[r²SCAN] CoIr2 (space group Cmcm): absolute value of the spin moment μS at the Co site (SOC included) = 1.90 μ_B
[r²SCAN] Zr6VIr5 (space group #65): absolute value of the spin moment μS at the V site (SOC included) = 0.84 μ_B
[r²SCAN] TlMnIO6 (space group #149): absolute value of the spin moment μS at the Mn site (SOC included) = 2.48 μ_B
[r2SCAN+rVV10] Rb4TlO3 (space group #9): absolute value of the spin moment μS at the O site (SOC included) = 0.18 μ_B
[r²SCAN] FeNi2Pt (space group #123): absolute value of the spin moment μS at the Fe site (SOC included) = 3.35 μ_B, absolute value of the spin moment μS at the Ni site (SOC included) = 0.90 μ_B, absolute value of the spin moment μS at the Pt site (SOC included) = 0.38 μ_B, total spin moment (SOC included) = 5.29 μB per formula unit
[r²SCAN] Fe2Pd5Pt5 (space group #12): absolute value of the spin moment μS at the Fe site (SOC included) = 3.53 μ_B, absolute value of the spin moment μS at the Pd site (SOC included) = 0.29 μ_B, absolute value of the spin moment μS at the Pt site (SOC included) = 0.35 μ_B, total spin moment (SOC included) = 9.93 μB per formula unit
[r2SCAN+rVV10] Ba2ZnPaS5 (space group #36): absolute value of the spin moment μS at the Pa site (SOC included) = 0.82 μ_B
[r²SCAN] NpTa3O10 (space group #70): absolute value of the spin moment μS at the Np site (SOC included) = 1.54 μ_B